Computed values

With transition-state theory on r2SCAN+rVV10, we obtain for trimethylindium adsorbed on a full inhibitor layer of aniline (bound by aniline + OH* → C6H6N* + H2O; 4.2 per nm²), less one molecule per cell, on non-crystalline HfO2 with 6.7 surface OH groups per square nanometer (supercell area 1.19 nm², p_gas = 10 Pa) (remark: not checked against measurements; one patch of a glass that a learned potential made; with estimated vibrations) a lg θ_eq for molecular adsorption at 250 °C, with no reactions considered of -5.3. Calculations on the reaction MoCl5 → MoCl4* + Cl* at a full inhibitor layer of methanesulfonic acid (bound by MeSO3H → CH3SO3* + ½ H2; 5.6 per nm²) on TiN (100), bare (supercell area 1.78 nm², p_gas = 10 Pa) with transition-state theory on rev-vdW-DF2//r2SCAN+rVV10 (remark: not checked against measurements; from a constrained structure, not a true saddle; the adsorbed precursor is ionized, so this holds only at about one per cell; the final products' energy is unknown; with estimated vibrations) yield a log10 of the net rate per site in s⁻¹ at 250 °C, ignoring competing reactions of -39.2, a log10 of the net rate per site in s⁻¹ at 400 °C, ignoring competing reactions of -30.9 and a log10 of the net rate per site in s⁻¹ at 550 °C, ignoring competing reactions of -25.7.